Simulation summary

Compound  System  Theory  Remark  Harmonic wavenumber [cm-1]
SiO₂(101) (α-cristobalite, 4.9 single silanols/nm²)  loss peak (mostly the O-H stretch of weakly hydrogen-bonded OH bonded to Si; the lower in wavenumber of 2 such) in the infrared difference spectrum (after less before, reacting groups only, field normal to the surface, 20 cm-1 line width) of the step O-H* + Si(nPr)(OMe)3 → O-Si(nPr)(OMe)2* + MeOH, A_cell = 1.6 nm²  r²SCAN+rVV10  such values missed their lab check in r2SCAN+rVV10; the product may have lower forms  3696